First-principles data

Within transition-state theory on ωB97M-V//r2SCAN+rVV10, the reaction O-H* + HfI4 → O-HfI3* + HI on β-Si3N4(0001) with 6.0 OH and 6.0 NH per nm² (1.50 nm² cell, gas at 10 Pa) (remark: not checked against measurements; the slab has a lower form) is found to have an Arrhenius activation energy of the gaseous product's desorption step, 250 °C of 0.36 eV and a 250 °C desorption rate constant of the gaseous product, as log10(k/s⁻¹) of 11.2.
gaseous TaCl4(NH2) (name: amidotetrachlorotantalum) was studied in ωB97X-D3(BJ), where its zero-point energy E_ZP equals 0.862 eV, its smallest harmonic wavenumber equals 75 cm⁻¹ and its max. harmonic vib. freq. equals 3705 cm⁻¹.
An O atom (bonded to 2 Ga and 1 Zn; 3.43 Å from the defect) at an O vacancy holding one H (charge +1; as H on metal; the missing O was bonded to 2 In and 1 Ga; nearest metals In at 2.0 Å, In at 2.2 Å, Ga at 2.9 Å, Ga at 3.1 Å and Zn at 3.2 Å) in reduced-density amorphous InGaZnO4 (ρ = 5.53 g cm⁻³) was studied in r2SCAN (remark: not checked against measurements; a learned potential made the glass; without the cell's charged background, about 0.2 eV higher per unit of positive charge; with the core hole its sign may differ), where its O 1s binding energy shift without final-state effects, relative to the O average in the defect-free film equals -0.27 eV and its O 1s binding energy shift without final-state effects, relative to the same atom in the absence of the defect equals 0.22 eV.
The O knock-on in alumina (corundum lattice, 190-atom box at 0 K, 35.7 eV transferred to an atom with 4 bonds to Al, knocking it away from a bond partner roughly 3° off their bond line, 45° from heading straight at a bonded atom, inclined 60° to the c-axis, O atom 4.5 Å ahead lying 1.0 Å off the initial line of flight, single simulation) was studied in r2SCAN molecular dynamics, where its E_kin of the PKA at 314.44 fs equals 0.02 eV.
Within ωB97M-V//ωB97X-D3(BJ), the gas-phase dissociation SH(OiPr)⁺ → SH⁺ + OiPr (remark: not checked against measurements; the ion is at best metastable) is found to have a fragmentation energy at 0 K of 4.51 eV.
Within HSE06, S-site N in free-standing 1T-ZrS2 single layer (remark: depends on the cell's size; not checked against measurements) is found to have a formation energy in the neutral charge state with gas-phase N2 and α-S as references of 2.25 eV.
Sr_Hf–V_O pair at the 180° (010) DW in polar o-phase Hf0.5Zr0.5O2 (Pca2_1) (tetragonal distortion pattern retained, polar layers in registry, alternating cation planes along [001], q = 0, defect pair at fractional coordinates (0, 0, 0) and (0.25, -0.25, 0.25) of the nonpolar parent, 3-coordinate O site, 53 Å² of wall per pair, wall migration without oxygen leaving its cation tetrahedron) was studied in r2SCAN on r2SCAN+rVV10 geometries (remark: not checked against measurements; the defect partly reverses its neighbours; the defect changes its form as the wall passes; a layer can be half reversed, so the wall's places are only nominal; the wall slides freely from some places; a lower form on the path isn't counted; a well on the path isn't counted; an upper bound), where its overall activation energy for the domain wall to cross the defect, easier direction equals 0.660 eV and its ΔE_barrier for the DW to pass the defect, overall, harder direction equals 1.680 eV.
SiFCH3(ads) → SiCH3(ads) + F(ads) on the W(110) surface was studied in rev-vdW-DF2 (remark: this method missed its lab check), where its transition-state energy relative to the adsorbed reactant equals 0.06 eV.
Within r2SCAN ΔSCF, a pair made of substitutional S and substitutional Al in silicon (charge +1, atom: S with 3 Si at 2.39 Å and 1 Al at 2.49 Å, part of the defect) (remark: such values missed their lab check, which had only other elements; one k-point can split like atoms by about 0.3 eV) is found to have a S 2p BE shift due to initial-state effects, relative to the S-on-Si defect at q = 0 of 0.75 eV.
Within r2SCAN, iron [Im-3m, No. 229] ((110)[1-10] shear loading, all other σ_ij = 0) (remark: functionals differ widely for this metal) is found to have a shear stress (true) at 1.4% applied shear strain of 0.54 GPa, a shear stress (true) at 3.5% applied shear strain of 1.30 GPa, a shear stress (true) at 7% applied shear strain of 2.02 GPa, a shear stress (true) at 10.5% applied shear strain of 3.20 GPa, a shear stress (true) at 14% applied shear strain of 4.56 GPa and a shear stress (true) at 17.5% applied shear strain of 5.65 GPa.
Within HSE06, O vacancy with 2 added H atoms near the amorphous Al2O3/amorphous SiO2 interface (2.1 Å into the a-Al2O3 from interface 1) (remark: one site in one model; not checked against measurements) is found to have a H binding energy, positive when bound, referenced to 2 separate H_i 2.1 Å into a-Al2O3, E_F at the CBM of a-Al2O3 of -0.78 eV.
Within PBEsol ΔSCF on HSE06 geometries, a Ga atom (bonded to 1 H at 1.53 Å and 3 N at 1.97 to 1.99 Å; 0.7 Å into the Al0.25Ga0.75N from the interface at the metal face (0001) of Al0.25Ga0.75N) in a stack of SiO2 on the polar faces of Al0.25Ga0.75N (remark: atoms' shifts narrowly missed their lab check; one small model of the interface) is found to have an E_B − ⟨E_B⟩ for Ga 2p (average taken inside the Al0.25Ga0.75N) of -0.39 eV, a Ga 2p BE shift due to initial-state effects, relative to the average BE inside the Al0.25Ga0.75N of -0.46 eV and an electronic relaxation contribution to the Ga 2p BE shift from the average over interior gallium atoms of the Al0.25Ga0.75N of 0.07 eV.
Within r2SCAN, polar orthorhombic (Pca21) ZrO2 with Pb on 6.25% of the cation sites and compensating vacancies on 3.12% of the O sites (zero external stress, single Zr30Pb2O62 SQS cell, concerted ferroelectric switching by O migration across the cation layers via Pbcm) (remark: not checked against measurements) is found to have a ferroelectric switching barrier of 126.6 meV per formula unit, an energy of the switched state referenced to the as-built state, dopants staying on the same sites of 0.1 meV per formula unit and a spontaneous polarisation along c, taken as half the switched charge of 64.6 μC/cm2.
Within ωB97M-V/SMD//B3LYP-D4 with no outer waters, the aqueous conversion of [Co(C3H4N2)2(H2O)4]²⁺ (octahedral, quartet, ligand bound by 2 ring N, protonated at ring N ×2) to [Co(C3H4N2)2(H2O)3]²⁺ (trigonal bipyramidal, quartet, ligand bound by 2 ring N, protonated at ring N ×2) (balanced by liquid water; ligand, in any protonation state: imidazole) (remark: not checked against measurements) is found to have a Gibbs energy change under standard-state conditions at 25 °C of 18.2 kJ/mol.
substitutional W_Ti at the 180° domain boundary on (100) in tetragonal BaTiO3 (film lattice parameters a and b pinned to SrTiO3, defect charge +2, on site (0.5, 0.5, 0.5) of the non-polar prototype cell, one defect in every 65 Å² of wall plane) was studied in r2SCAN+rVV10, where its shortest bond distance around W at the energetically preferred domain-wall site equals 1.84 Å, its net Bader charge of W at its preferred position at the wall equals 3.09 e, its d_min(W) in the preferred domain equals 1.84 Å and its net atomic charge of W from Bader analysis, preferred domain equals 3.09 e.
the transition state in the aqueous oxidation of the Ge-Ge bond of GeH2(GeH3)-GeH3 (a cluster model of germanium) by peracetic acid (3 further explicit waters, etchant at 1 mol/L, one-step oxidation; at this point: 2 Ge-O bonds form, Ge-Ge breaks and O-O breaks) was studied in B3LYP-D4/C-PCM, where its Ge-Ge bond distance (bond to the leaving group) equals 2.578 Å, its modulus of the imaginary frequency ω_i equals 540 cm⁻¹, its length of the forming Ge–O bond equals 2.653 Å and its forming bond–leaving group bond angle equals 52 °.
Within ωB97M-V//ωB97X-D3(BJ), the electron-impact fragmentation of HfH3 gas into the cation HfH2⁺ and the atomic anion H⁻ (remark: not checked against measurements) is found to have a thermochemical threshold at 0 K of 9.45 eV.
Within r2SCAN, F occupying the oxygen site in amorphous 1:4:1 In-Ga-Zn oxide (at an O site with original bond lengths of 1.87 and 2.10 Å (Ga–O) and 2.18 Å (In–O), E_F at the CBM, relative to ½F2 and ½O2) (remark: a learned potential made the glass; not checked against measurements; one site in one model) is found to have a defect formation energy E^f[X^q] for q = +1 of -1.54 eV and a defect formation energy E^f[X^q] for q = -1 of 0.67 eV.
gaseous Fe(chd)(CO)2 (name: dicarbonyl(1,3-cyclohexadiene)iron) was studied in ωB97X-D3(BJ) (remark: a ground state's spin is unsure), where its shortest Fe–C bond length (central atom to ligand) equals 1.775 Å, its maximum Fe–C distance (central atom to ligand) equals 2.078 Å, its C–Fe–C valence angle equals 100 °, its smallest C-Fe-chd angle equals 121 degrees and its largest C-Fe-chd angle equals 122 degrees.
Within PBEsol, polar orthorhombic (Pca21) Hf0.5Zr0.5O2 with Sc on 6.25% of the cation sites and compensating vacancies on 1.56% of the O sites ((001) film at -2% biaxial strain, one quasi-random Hf15Zr15Sc2O63 cell, single domain, axis 1 the long one and 3 along the polarization as counted from fluorite) (remark: not checked against measurements) is found to have an e31 of -0.55 C/m², an e32 of -1.52 C/m², an e15 of 0.00 C/m² and an e24 of 0.85 C/m².
Within BEEF-vdW on rescaled rev-vdW-DF2 geometries, Sn in place of one Si atom 2.5 Å below the Si-terminated tetragonal MoSi2(112) surface (remark: the same calculation in rev-vdW-DF2 missed its lab check on pure metals) is found to have a substitutional energy of Sn at the Si site (reference states: crystalline α-Sn and Si) of 2.31 eV and an energy of segregation from the corresponding site 4.4 Å deep to this site (negative if favorable) of 0.32 eV.
The reaction Ru(tmm)(CO)3 → Ru(tmm)(CO)2* + CO (Ru(tmm)(CO)3 = tricarbonyl(trimethylenemethane)ruthenium) at a full inhibitor layer of acetylacetone (enol) (bound by Hacac + OH* → C5H7O2* + H2O; 2.0 per nm²), less one molecule per cell, on amorphous TiO2 with 4.1 OH per nm² (1.46 nm² cell) was studied in r2SCAN+rVV10 (remark: not checked against measurements; one patch of a glass that a learned potential made), where its reaction energy from the separated reactants to the adsorbed products equals 0.48 eV and its ΔE, separated reactants → separated products equals 0.73 eV.
the reaction HfCl4(CO)⁺(g) → HfCl4(g) + CO⁺(g) was studied in ωB97M-V//ωB97X-D3(BJ) (remark: not checked against measurements), where its fragmentation energy at 0 K equals 3.82 eV.
Bis(dimethylamino)dimethylsilane adsorbed on amorphous HfO2 with 6.7 OH per nm² (1.19 nm² cell) was studied in HSE06-D3(BJ)//r2SCAN+rVV10 (remark: not checked against measurements; one patch of a glass that a learned potential made), where its molecular adsorption energy, E(surface + molecule) − E(surface) − E(molecule) equals -1.35 eV.